First-principles data

compound; space group; functional; result
rhombohedral Bi2MgTe4; #166; the study of doping limits (r2SCAN+rVV10, against HSE06's band edges); "n-type doping limit below the CBM 0.52 eV; E_pin(p-type) − E_VBM 0.36 eV; larger of the n-type and p-type doping limits 0.52 eV"
monoclinic Cd2SeO5; #15; the study of doping limits (r2SCAN, against HSE06's band edges); "n-type doping limit below the CBM -0.73 eV; E_pin(p-type) − E_VBM 1.32 eV; lower of the n-type and p-type doping limits -0.73 eV"
tetragonal ordered CdTe0.2S0.8; #119; the study of doping limits (r2SCAN, against HSE06's band edges); "n-type doping limit below the CBM -0.58 eV; E_pin(p-type) − E_VBM -0.28 eV; larger of the n-type and p-type doping limits -0.28 eV"
tetragonal Cu2BeGeTe4; #82; the study of doping limits (r2SCAN, against HSE06's band edges); "n-type doping limit below the CBM 0.19 eV; E_pin(p-type) − E_VBM -0.15 eV"
Ca3Al2N4; C2/c; the study of doping limits (r2SCAN+rVV10, against HSE06's band edges); "n-type doping limit below the CBM 0.59 eV; E_pin(p-type) − E_VBM 0.26 eV"
antifluorite dimagnesium silicide; -; the study of doping limits (r2SCAN+rVV10, against HSE06's band edges); "n-type doping limit below the CBM -0.694 eV; E_pin(p-type) − E_VBM -0.30 eV"
monoclinic Mg2Ge3O8; #12; the study of doping limits (r2SCAN, against HSE06's band edges); "n-type doping limit below the CBM 0.81 eV; E_pin(p-type) − E_VBM 1.72 eV"
monoclinic SrWN3; #14; the study of doping limits (r2SCAN, against HSE06's band edges); "n-type doping limit below the CBM 0.09 eV; E_pin(p-type) − E_VBM 0.56 eV; larger of the n-type and p-type doping limits 0.56 eV"